Computed values

formula, space group, theory, result
tetragonal ScTiIrGa, P4mm, r2SCAN, reflectance (450 nm) 49 %; reflectance (550 nm) 53 %; reflectance (633 nm) 52 %; reflectance (650 nm) 52 %
Rb2Se2, P-62m, r2SCAN + SOC, valence spin splitting 0.00 meV; conduction spin splitting 0.00 meV
BaPd(IO3)4, P1, r2SCAN, electron density of states mass 8.4 m_e; effective density of conduction states at 300 K 6.1e+20 per cm³; distance to the next conduction band 0.71 eV; hole mass 14 m_e; hole density of states mass 11 m_e; effective density of valence states at 300 K 9.3e+20 per cm³
orthorhombic K2Hg3Ge2S8, Aea2, r2SCAN+rVV10, gap slope with pressure -109 meV/GPa; calculated gap slope with log volume 2.54 eV; calculated least direct gap slope with log volume 3.41 eV; hydrostatic bulk modulus 23.2 GPa
NaAlVF6, P-31c, r2SCAN+U, mean spins with what they induce (V) 3 μB
triclinic C14H15BrN2O, P-1, r2SCAN+rVV10, mean Bader charge (C) 0.22 e; mean Bader charge (H) 0.04 e; mean Bader charge (O) -1.23 e; mean Bader charge (N) -1.28 e; mean Bader charge (Br) 0.00 e
Sc2FeIr9, P4/mmm, r2SCAN, mean Bader basin volume (Sc) 8.6 Å³; mean Bader basin volume (Fe) 9.1 Å³; mean Bader basin volume (Ir) 16.6 Å³
tetragonal Rb2SbOF5, I4mm, r2SCAN + SOC, valence spin splitting 0.00 meV; conduction spin splitting 0.00 meV